Calculated properties

r2SCAN predicts that niobium trialuminide (NbAl3) (I4/mmm) (tI8 D0₂₂, shear loading on (001) toward [110], all other stresses relaxed) has a distance between the Nb-Al neighbours that the load stretches most (at 0% shear strain) of 2.875 Å, a distance between the Nb-Al neighbours that the load stretches most (at 1.4% shear strain) of 2.890 Å, a distance between the Nb-Al neighbours that the load stretches most (at 3.5% shear strain) of 2.915 Å, a distance between the Nb-Al neighbours that the load stretches most (at 7% shear strain) of 2.960 Å, a distance between the Nb-Al neighbours that the load stretches most (at 10.5% shear strain) of 3.009 Å and a distance between the Nb-Al neighbours that the load stretches most (at 14% shear strain) of 3.062 Å.